We ran HISS on neutral V_{Ni} in Fe₂PtNi (space group I4/mmm, No. 139) (32-atom cell) and found that its density of states within about 0.4 eV of the Fermi level is 0.308 states/eV per atom, its spin polarisation near the Fermi level is -41.84 %, its net spin moment of the cell is 59.54 μB and its largest spin moment on one atom is 3.384 μB.

We ran r2SCAN meta-GGA on the (110) surface of IrAu8 (space group I4/mmm) (6.1 Å film) and found that its density of states within about 0.2 eV of the Fermi level is 0.568 states/eV per atom.

When neutral V_{Ti} (site 1 of 2) in Ti₃CoS₆ (space group R3̄, No. 148) (30-atom cell, from the pure elements) is calculated with DFT (PBEsol), the formation energy is 5.00 eV.

When neutral Cu_{Ni} in NiCu₄ (space group I4/mmm, No. 139) (25-atom cell, Ni-rich) is calculated with SevenNet-l3i5 (machine-learned potential), the formation energy is 0.07 eV.

We ran r2SCAN meta-GGA on BaAg (space group Pnma, No. 62) and found that its calculated band gap is 0.00 eV.

When the (001) surface of RbAuCdS2 (space group Pcca) (7.0 Å film) is calculated with r2SCAN meta-GGA, the ionization potential is 4.89 eV.

We ran DFT-LDA on In₂PN (space group Pmc2₁, No. 26) and found that its calculated band gap is 0.00 eV.

When Mg₁₂In₃Bi (space group P4/mmm, No. 123) is calculated with r2SCAN+SOC (remark: doubtful), the density of states within about 0.4 eV of the Fermi level is 0.350 states/eV per atom.

We ran r2SCAN meta-GGA on the (100) surface of Ti₄Nb₂CN₅ (space group C2/m, No. 12) (9.1 Å film) and found that its mean distance to the nearest neighbour is 2.074 Å, its distance between the film's outermost nuclei is 7.593 Å and its shortest distance between two atoms is 1.996 Å.

When SrCaSi (space group F4̄3m, No. 216) is calculated with rSCAN (remark: doubtful: it includes the strain energy of another functional's geometry), the formation energy is -0.48 eV/atom.

When the (100) surface of BaIrNiSi₂ (space group I4̄m2, No. 119) (6.0 Å film) is calculated with HSE06 hybrid DFT (remark: doubtful: it includes the strain energy of another functional's geometry), the surface energy is 1.17 J/m2.

We ran r2SCAN meta-GGA on neutral Ga_{Pt} (4-fold site) in Ca₂Pt₃CuGa₄ (space group P4̄m2, No. 115) (30-atom cell) and found that its mean outward shift of the defect site's first shell of neighbours is 0.036 Å and its largest shift of a host atom is 0.085 Å.